Ca16IrSi7O32 in Cm by r2SCAN meta-GGA => theoretical density 3.30 g/cm^3, formation energy ΔEcp relative to the most competing phases 45 meV atom⁻¹, energy of cohesion 6.08 eV/atom
PrB2O4Cl in P-1 by HSE06 hybrid DFT => theoretical density 4.08 g/cm^3, formation energy ΔEcp relative to the most competing phases 2 meV atom⁻¹
LaCuIn in P-62m by r2SCAN meta-GGA => theoretical density 7.47 g/cm^3, formation energy ΔEcp relative to the most competing phases 2 meV atom⁻¹, energy of cohesion 3.87 eV/atom, total density of states (TDOS) at EF 0.55 per eV per atom
Zr2CdN in P6_3/mmc, spin-paired calculation by r2SCAN meta-GGA => theoretical density 7.31 g/cm^3, energy of cohesion 5.39 eV/atom, total density of states (TDOS) at EF 0.366 per eV per atom
CuAlSiO4 in I-4 by r2SCAN meta-GGA => theoretical density 3.63 g/cm^3, energy of cohesion 5.83 eV/atom
Pr4Mg3Ru2 in P2/m by r2SCAN meta-GGA => theoretical density 5.68 g/cm^3, formation energy ΔEcp relative to the most competing phases 50 meV atom⁻¹, total density of states (TDOS) at EF 0.86 per eV per atom
NdCo9Si2 in I41/amd by r2SCAN meta-GGA => theoretical density 8.10 g/cm^3, formation energy ΔEcp relative to the most competing phases 99 meV atom⁻¹, total density of states (TDOS) at EF 0.70 per eV per atom
ZrIn2Ga in I4/mmm by r2SCAN meta-GGA => theoretical density 7.86 g/cm^3, formation energy ΔEcp relative to the most competing phases 13 meV atom⁻¹, energy of cohesion 3.73 eV/atom, total density of states (TDOS) at EF 0.27 per eV per atom
Pt15RuSe16 in Fmmm by r2SCAN meta-GGA => theoretical density 10.25 g/cm^3, formation energy ΔEcp relative to the most competing phases 75 meV atom⁻¹, energy of cohesion 4.45 eV/atom
Ti2Sn3O10 in Cmm2 by r2SCAN meta-GGA => theoretical density 5.93 g/cm^3, formation energy ΔEcp relative to the most competing phases 32 meV atom⁻¹, energy of cohesion 5.59 eV/atom
Ni4TiGeO8 in F-43m by r2SCAN+U+rVV10 => theoretical density 5.66 g/cm^3, formation energy ΔEcp relative to the most competing phases 6 meV atom⁻¹
YbAu3 in Pmmn by r2SCAN+rVV10 => theoretical density 16.53 g/cm^3, formation energy ΔEcp relative to the most competing phases -23 meV atom⁻¹, energy of cohesion 4.10 eV/atom, total density of states (TDOS) at EF 1.22 per eV per atom
Ti2Si in P6_3/mmc by r2SCAN meta-GGA => theoretical density 4.58 g/cm^3, formation energy ΔEcp relative to the most competing phases 57 meV atom⁻¹, energy of cohesion 5.34 eV/atom, total density of states (TDOS) at EF 0.11 per eV per atom
Co2GaSn in Fm-3m by r2SCAN meta-GGA => theoretical density 9.50 g/cm^3, formation energy ΔEcp relative to the most competing phases 155 meV atom⁻¹, energy of cohesion 3.83 eV/atom, total density of states (TDOS) at EF 0.31 per eV per atom
La3SbS6 in P21 by r2SCAN+rVV10 => theoretical density 4.52 g/cm^3, formation energy ΔEcp relative to the most competing phases 44 meV atom⁻¹, energy of cohesion 5.33 eV/atom
FeCuAl in P4/nmm by r2SCAN meta-GGA => theoretical density 6.57 g/cm^3, formation energy ΔEcp relative to the most competing phases 26 meV atom⁻¹, energy of cohesion 4.25 eV/atom, total density of states (TDOS) at EF 0.45 per eV per atom
CaSn2O5 in Cmcm by r2SCAN meta-GGA => theoretical density 5.20 g/cm^3, formation energy ΔEcp relative to the most competing phases 96 meV atom⁻¹, energy of cohesion 4.99 eV/atom
Cr16Ta15VO88 in R3m by r2SCAN+rVV10 => theoretical density 4.97 g/cm^3, formation energy ΔEcp relative to the most competing phases 5 meV atom⁻¹, energy of cohesion 6.03 eV/atom
ordered SnSe0.5S0.5 in Pmc2_1 by r2SCAN+rVV10 => theoretical density 5.57 g/cm^3, formation energy ΔEcp relative to the most competing phases 5 meV atom⁻¹, energy of cohesion 3.67 eV/atom
MgHgZn2Se4 in I-4 by r2SCAN meta-GGA => theoretical density 5.55 g/cm^3, formation energy ΔEcp relative to the most competing phases 13 meV atom⁻¹, energy of cohesion 2.75 eV/atom
FeTaTe3 in P21/m by r2SCAN+rVV10 => theoretical density 7.69 g/cm^3, formation energy ΔEcp relative to the most competing phases -9 meV atom⁻¹, energy of cohesion 4.46 eV/atom
Ti2MoCu in Fm-3m by r2SCAN meta-GGA => theoretical density 7.12 g/cm^3, formation energy ΔEcp relative to the most competing phases 23 meV atom⁻¹, energy of cohesion 4.84 eV/atom, total density of states (TDOS) at EF 0.77 per eV per atom
FeRh5Ga4 in P4/mmm by r2SCAN meta-GGA => theoretical density 10.46 g/cm^3, formation energy ΔEcp relative to the most competing phases 17 meV atom⁻¹, energy of cohesion 4.96 eV/atom, total density of states (TDOS) at EF 0.31 per eV per atom
ordered Hf0.5Ti0.5W2 in F-43m by GGA-PBEsol => theoretical density 15.29 g/cm^3, formation energy ΔEcp relative to the most competing phases 71 meV atom⁻¹, total density of states (TDOS) at EF 0.42 per eV per atom